CoPdBr4 [C2/c] by r2SCAN+U+rVV10 -> number of 3d electrons per cobalt atom in filled states 7.3, mean energy of the filled cobalt 3d states measured from the valence band edge -3.88 eV, number of 4d electrons per palladium atom in filled states 8.9, mean energy of the filled palladium 4d states measured from the valence band edge -1.83 eV, number of 4p electrons per bromine atom in filled states 5.4, mean energy of the filled bromine 4p states measured from the valence band edge -2.67 eV
Ag$_{6}$Ga$_{8}$Sn [R-3] by r²SCAN -> number of 4d electrons per silver atom in filled states 9.8, mean energy of the filled silver 4d states measured from the Fermi level -5.22 eV, number of 4s electrons per gallium atom in filled states 1.2, mean energy of the filled gallium 4s states measured from the Fermi level -6.23 eV, number of 4p electrons per gallium atom in filled states 2.2, mean energy of the filled gallium 4p states measured from the Fermi level -4.05 eV
Ti$_{2}$MnIr$_{2}$AgAl$_{2}$ [P-4m2] by r²SCAN -> number of 3d electrons per titanium atom in filled states 2.9, mean energy of the filled titanium 3d states measured from the Fermi level -2.63 eV, number of 3d electrons per manganese atom in filled states 6.1, mean energy of the filled manganese 3d states measured from the Fermi level -1.41 eV, number of 5d electrons per iridium atom in filled states 8.1, mean energy of the filled iridium 5d states measured from the Fermi level -3.54 eV
Ca(BF$_{4}$)$_{2}$ [C2/c] by r²SCAN -> number of 2p electrons per boron atom in filled states 0.8, mean energy of the filled boron 2p states measured from the valence band edge -4.05 eV, number of 2p electrons per fluorine atom in filled states 5.6, mean energy of the filled fluorine 2p states measured from the valence band edge -1.79 eV
SmPdAs [P6$_{3}$mc] by r²SCAN -> number of 4p electrons per arsenic atom in filled states 3.9, mean energy of the filled arsenic 4p states measured from the Fermi level -3.78 eV
Li$_{4}$PuO$_{4}$ [C2/m] by r2SCAN+U -> number of 6d electrons per plutonium atom in filled states 1.6, mean energy of the filled plutonium 6d states measured from the valence band edge -3.73 eV, number of 5f electrons per plutonium atom in filled states 4.9, mean energy of the filled plutonium 5f states measured from the valence band edge -1.06 eV, number of 2p electrons per oxygen atom in filled states 5.0, mean energy of the filled oxygen 2p states measured from the valence band edge -2.81 eV
RbEuSiS4 [P212121] by r2SCAN+rVV10 -> number of 4p electrons per rubidium atom in filled states 6.0, mean energy of the filled rubidium 4p states measured from the Fermi level -10.03 eV, number of 5d electrons per europium atom in filled states 1.7, number of 4f electrons per europium atom in filled states 6.4, mean energy of the filled europium 4f states measured from the Fermi level -1.04 eV, number of 3p electrons per silicon atom in filled states 2.2
Cs$_{2}$Rb$_{2}$OI$_{2}$ [I4/mmm] by r2SCAN+rVV10 -> number of 5p electrons per cesium atom in filled states 6.0, mean energy of the filled cesium 5p states measured from the valence band edge -9.28 eV, number of 4p electrons per rubidium atom in filled states 6.0, mean energy of the filled rubidium 4p states measured from the valence band edge -11.45 eV, number of 2p electrons per oxygen atom in filled states 5.5, mean energy of the filled oxygen 2p states measured from the valence band edge -0.39 eV
Ta$_{4}$GaGeC$_{2}$ [P-6m2] by r²SCAN -> number of 5d electrons per tantalum atom in filled states 3.9, mean energy of the filled tantalum 5d states measured from the Fermi level -3.67 eV, number of 4s electrons per gallium atom in filled states 1.1, mean energy of the filled gallium 4s states measured from the Fermi level -6.82 eV, number of 4p electrons per gallium atom in filled states 2.2, mean energy of the filled gallium 4p states measured from the Fermi level -3.31 eV
Ti$_{3}$NbC$_{2}$ [R-3m] by r²SCAN -> number of 3d electrons per titanium atom in filled states 2.8, mean energy of the filled titanium 3d states measured from the Fermi level -2.16 eV, number of 4d electrons per niobium atom in filled states 4.2, mean energy of the filled niobium 4d states measured from the Fermi level -2.76 eV, number of 2p electrons per carbon atom in filled states 3.3, mean energy of the filled carbon 2p states measured from the Fermi level -3.92 eV
Fe$_{2}$RuPt$_{9}$ [P4/mmm] by r²SCAN -> number of 3d electrons per iron atom in filled states 6.3, mean energy of the filled iron 3d states measured from the Fermi level -4.24 eV, number of 4d electrons per ruthenium atom in filled states 7.1, mean energy of the filled ruthenium 4d states measured from the Fermi level -3.02 eV, number of 5d electrons per platinum atom in filled states 9.0, mean energy of the filled platinum 5d states measured from the Fermi level -3.72 eV
La6GaAl2 [Immm] by r²SCAN -> number of 5d electrons per lanthanum atom in filled states 2.2, mean energy of the filled lanthanum 5d states measured from the Fermi level -1.09 eV, number of 4f electrons per lanthanum atom in filled states 0.1, mean energy of the filled lanthanum 4f states measured from the Fermi level -0.68 eV, number of 4s electrons per gallium atom in filled states 1.3, mean energy of the filled gallium 4s states measured from the Fermi level -5.72 eV
KCdSb [P4/nmm] by r2SCAN+rVV10 -> number of 3p electrons per potassium atom in filled states 6.0, mean energy of the filled potassium 3p states measured from the valence band edge -14.91 eV, number of 4d electrons per cadmium atom in filled states 10, mean energy of the filled cadmium 4d states measured from the valence band edge -9.05 eV, number of 5s electrons per antimony atom in filled states 1.8, mean energy of the filled antimony 5s states measured from the valence band edge -8.98 eV
Ru$_{4}$InSn$_{6}$ [I-42m] by r²SCAN -> number of 4d electrons per ruthenium atom in filled states 7.6, mean energy of the filled ruthenium 4d states measured from the Fermi level -2.00 eV, number of 5s electrons per indium atom in filled states 1.2, mean energy of the filled indium 5s states measured from the Fermi level -5.03 eV, number of 5p electrons per indium atom in filled states 1.8, mean energy of the filled indium 5p states measured from the Fermi level -3.33 eV
Fe2RhPt [P4/mmm] by r²SCAN -> number of 3d electrons per iron atom in filled states 6.4, mean energy of the filled iron 3d states measured from the Fermi level -3.78 eV, number of 4d electrons per rhodium atom in filled states 8.4, mean energy of the filled rhodium 4d states measured from the Fermi level -3.03 eV, number of 5d electrons per platinum atom in filled states 9.0, mean energy of the filled platinum 5d states measured from the Fermi level -4.04 eV
Ce3Pa2PuN6 [C2/m] by r²SCAN -> number of 2p electrons per nitrogen atom in filled states 3.8, mean energy of the filled nitrogen 2p states measured from the Fermi level -3.53 eV
TlCuCoCl5 [P1] by r2SCAN+U+rVV10 -> number of 6s electrons per thallium atom in filled states 2.0, mean energy of the filled thallium 6s states measured from the valence band edge -2.83 eV, number of 6p electrons per thallium atom in filled states 0.8, number of 3d electrons per copper atom in filled states 9.4, mean energy of the filled copper 3d states measured from the valence band edge -2.23 eV, number of 3d electrons per cobalt atom in filled states 7.2
KFe3(HAsO4)2(AsO4)2 [C2/c] by r2SCAN+U -> number of 4s electrons per arsenic atom in filled states 0.5, mean energy of the filled arsenic 4s states measured from the valence band edge -8.69 eV, number of 4p electrons per arsenic atom in filled states 1.2, mean energy of the filled arsenic 4p states measured from the valence band edge -4.72 eV, number of 2p electrons per oxygen atom in filled states 5.0, mean energy of the filled oxygen 2p states measured from the valence band edge -2.53 eV
YSc$_{2}$AgC [P4/mmm] by r²SCAN -> number of 2p electrons per carbon atom in filled states 3.5, mean energy of the filled carbon 2p states measured from the Fermi level -2.38 eV
AgIn(SO4)2 [C2/m] by r²SCAN -> number of 3p electrons per sulfur atom in filled states 1.2, mean energy of the filled sulfur 3p states measured from the valence band edge -7.28 eV, number of 2p electrons per oxygen atom in filled states 4.9, mean energy of the filled oxygen 2p states measured from the valence band edge -4.08 eV
HfTiZn2 [P4/mmm] by r²SCAN -> number of 5d electrons per hafnium atom in filled states 3.7, mean energy of the filled hafnium 5d states measured from the Fermi level -2.00 eV, number of 3d electrons per titanium atom in filled states 3.1, mean energy of the filled titanium 3d states measured from the Fermi level -1.48 eV, number of 3d electrons per zinc atom in filled states 9.9, mean energy of the filled zinc 3d states measured from the Fermi level -7.29 eV
C$_{28}$H$_{40}$Cl$_{4}$N$_{2}$Nb [P1] by r2SCAN+rVV10 -> number of 2p electrons per nitrogen atom in filled states 3.5, mean energy of the filled nitrogen 2p states measured from the valence band edge -5.56 eV, number of 1s electrons per hydrogen atom in filled states 0.7, mean energy of the filled hydrogen 1s states measured from the valence band edge -5.06 eV, number of 4d electrons per niobium atom in filled states 3.0, mean energy of the filled niobium 4d states measured from the valence band edge -4.12 eV
MnTiO4 [Cccm] by r2SCAN+U -> number of 3d electrons per manganese atom in filled states 4.8, mean energy of the filled manganese 3d states measured from the valence band edge -4.03 eV, number of 3d electrons per titanium atom in filled states 1.8, mean energy of the filled titanium 3d states measured from the valence band edge -3.70 eV, number of 2p electrons per oxygen atom in filled states 4.9, mean energy of the filled oxygen 2p states measured from the valence band edge -2.95 eV
Fr$_{2}$LuAgBr$_{6}$ [Fm-3m] by r2SCAN+rVV10 -> number of 4d electrons per silver atom in filled states 9.9, mean energy of the filled silver 4d states measured from the valence band edge -1.89 eV, number of 5d electrons per lutetium atom in filled states 1.8, number of 4f electrons per lutetium atom in filled states 14, mean energy of the filled lutetium 4f states measured from the valence band edge -3.87 eV, number of 4p electrons per bromine atom in filled states 5.5
Ni$_{3}$IrTe$_{8}$ [C2/m] by r2SCAN+rVV10 -> number of 5p electrons per tellurium atom in filled states 4.2, mean energy of the filled tellurium 5p states measured from the Fermi level -3.61 eV
Ta$_{4}$CoZn [P4/mcc] by r²SCAN -> number of 5d electrons per tantalum atom in filled states 4.1, mean energy of the filled tantalum 5d states measured from the Fermi level -2.01 eV, number of 3d electrons per cobalt atom in filled states 7.8, mean energy of the filled cobalt 3d states measured from the Fermi level -2.34 eV, number of 3d electrons per zinc atom in filled states 9.9, mean energy of the filled zinc 3d states measured from the Fermi level -7.36 eV
Pd2Te [I4/mmm] by r²SCAN -> number of 4d electrons per palladium atom in filled states 9.3, mean energy of the filled palladium 4d states measured from the Fermi level -2.78 eV, number of 5s electrons per tellurium atom in filled states 1.8, mean energy of the filled tellurium 5s states measured from the Fermi level -12.18 eV, number of 5p electrons per tellurium atom in filled states 4.0, mean energy of the filled tellurium 5p states measured from the Fermi level -4.67 eV
In$_{3}$Se [R-3m] by r2SCAN+rVV10 -> number of 5s electrons per indium atom in filled states 1.3, mean energy of the filled indium 5s states measured from the Fermi level -5.03 eV, number of 5p electrons per indium atom in filled states 1.6, number of 4p electrons per selenium atom in filled states 4.4, mean energy of the filled selenium 4p states measured from the Fermi level -3.84 eV
Y3Ir2PdIn3 [P-62m] by r²SCAN -> number of 5s electrons per indium atom in filled states 1.1, mean energy of the filled indium 5s states measured from the Fermi level -6.05 eV, number of 5p electrons per indium atom in filled states 2.2, mean energy of the filled indium 5p states measured from the Fermi level -2.75 eV
Sr$_{2}$CaPd$_{3}$As$_{4}$ [P-4m2] by r²SCAN -> number of 4d electrons per palladium atom in filled states 9.3, mean energy of the filled palladium 4d states measured from the Fermi level -3.18 eV, number of 4s electrons per arsenic atom in filled states 1.7, mean energy of the filled arsenic 4s states measured from the Fermi level -10.89 eV, number of 4p electrons per arsenic atom in filled states 4.0, mean energy of the filled arsenic 4p states measured from the Fermi level -2.89 eV
Rb$_{3}$TiCl$_{6}$ [C2/c] by r2SCAN+U+rVV10 -> number of 4p electrons per rubidium atom in filled states 6.0, mean energy of the filled rubidium 4p states measured from the valence band edge -10.17 eV, number of 3d electrons per titanium atom in filled states 2.4, number of 3p electrons per chlorine atom in filled states 5.6, mean energy of the filled chlorine 3p states measured from the valence band edge -2.86 eV
La$_{4}$CoSi [P-1] by r²SCAN -> number of 3p electrons per silicon atom in filled states 2.9, mean energy of the filled silicon 3p states measured from the Fermi level -1.72 eV